Calculated properties

When Ir1 Si2 Zr2 (Immm) is calculated with r²SCAN, the states at the Fermi level per eV per atom of its element (Zr 4d) is 0.84, the states at the Fermi level per eV per atom of its element (Ir 5d) is 0.61 and the states at the Fermi level per eV per atom of its element (Si 3p) is 0.11.
When B6 Co20 Mn3 (Fm-3m) is calculated with r²SCAN, the states at the Fermi level per eV per atom of its element (Mn 3d) is 0.35, the states at the Fermi level per eV per atom of its element (Co 3d) is 0.87 and the states at the Fermi level per eV per atom of its element (B 2p) is 0.27.